A (100) film of Mn3Ga2Al2 (about 8 Å thick (on the ordered crystal's own axes), with Tl for the outermost Al) was studied in DFT-LDA, where its D(E) averaged from about 0.2 eV below to about 0.2 eV above E<sub>F</sub> equals 0.665 states/eV per atom, its spin polarization near E<sub>F</sub> equals -29.67 % and its maximum spin magnetic moment on a single atom equals 3.496 Bohr magnetons.
Within vdW-DF-C09, PdCr<sub>2</sub>Te<sub>6</sub> (No. 162) is found to have a D(E) averaged from about 0.2 eV below to about 0.2 eV above E<sub>F</sub> of 0.427 states/eV per atom, a spin polarization near E<sub>F</sub> of 28.16 % and a maximum spin magnetic moment on a single atom of 2.772 Bohr magnetons.
Cr2Mn (P-3m1) was studied in GGA-PBEsol, where its D(E) averaged from about 0.2 eV below to about 0.2 eV above E<sub>F</sub> equals 1.377 states/eV per atom and its average v<sub>F</sub> equals 3.192 10⁵ m/s.
IrCr (No. 187) was studied in r²SCAN+SOC, where its D(E) averaged from about 0.2 eV below to about 0.2 eV above E<sub>F</sub> equals 0.873 states/eV per atom.
Within optB86b-vdW, the (100) surface of SrRu2SiP (I4mm) (6.2 Å film) is found to have a D(E) averaged from about 0.2 eV below to about 0.2 eV above E<sub>F</sub> of 0.763 states/eV per atom.
Within HSE12, the (110) RhMo<sub>2</sub>V<sub>3</sub> surface (No. 123) (6.4-Å-thick slab) is found to have a D(E) averaged from about 0.2 eV below to about 0.2 eV above E<sub>F</sub> of 0.578 states/eV per atom.
Within r²SCAN, the (001) surface of Ta6Mo5Co (Immm) (20.2 Å film) is found to have a D(E) averaged from about 0.2 eV below to about 0.2 eV above E<sub>F</sub> of 0.672 states/eV per atom.
the (10-10) Cu<sub>2</sub>RhSc<sub>3</sub> surface (No. 164) (11.8-Å-thick slab) was studied in optB88-vdW, where its D(E) averaged from about 0.2 eV below to about 0.2 eV above E<sub>F</sub> equals 0.774 states/eV per atom.